{"compound": "Rh-Au-Sn compound RhAuSn2", "space_group": "P-3m1", "system": "keeping the NiAuSn2 lattice", "method": "DFT (PBEsol)", "resistivity from phonons at 300 K (in the basal plane) [μΩ cm]": 7.942, "resistivity from phonons at 300 K (along c) [μΩ cm]": 19.45, "electron-phonon coupling constant λ": 0.409, "electrons' mean free path at 300 K [nm]": 10.42}